## Pt2Si (diplatinum silicide) (#139), freestanding 1.43-nm-thick (112)-oriented thin film, 7 atomic layers, 300 K, current along [1-10]
RPBE on rescaled r²SCAN geometries results
remark: not checked against measurements
G_ball/W: 7.38 G₀/nm
area-specific ballistic conductance G_bal/A: 0.396 ×10¹⁵ S/m²
ballistic conductance per unit area normalised by its bulk value: 0.743
conductivity normalised by its bulk value at the same constant τ: 0.473

## Nb3Al (Pm-3n), free-standing 1.09 nm thick (111) film, 15 atomic layers, both faces Al-terminated, 300 K, current along [10-1]
r2SCAN results
remark: not checked against measurements
G_ball/W: 3.10 G₀/nm
area-specific ballistic conductance G_bal/A: 0.221 ×10¹⁵ S/m²
ballistic conductance per unit area normalised by its bulk value: 0.221
conductivity normalised by its bulk value at the same constant τ: 0.109

## HfSi2 (Cmcm), free-standing 0.47 nm thick (110) film, 8 atomic layers, both faces Si-terminated and cut 0.38 Å above the next Si layer, 300 K, current along [001]
RPBE on rescaled r²SCAN geometries results
remark: not checked against measurements
ballistic Landauer conductance per unit width at μ − EF = -0.2 eV: 3.70 G₀/nm
ballistic Landauer conductance per unit width at μ − EF = -0.1 eV: 3.99 G₀/nm
ballistic Landauer conductance per unit width at μ − EF = +0.1 eV: 4.80 G₀/nm
ballistic Landauer conductance per unit width at μ − EF = +0.2 eV: 5.23 G₀/nm

## Cu3Al (Pmmn), free-standing 1.26 nm thick (100) film, with the a axis shorter than b, 6 atomic layers, 300 K, current along [001]
PBEsol on rescaled r²SCAN geometries results
remark: not checked against measurements
ballistic Landauer conductance per unit width at μ − EF = -0.2 eV: 12.7 G₀/nm
ballistic Landauer conductance per unit width at μ − EF = -0.1 eV: 13.2 G₀/nm
ballistic Landauer conductance per unit width at μ − EF = +0.1 eV: 14.7 G₀/nm
ballistic Landauer conductance per unit width at μ − EF = +0.2 eV: 14.2 G₀/nm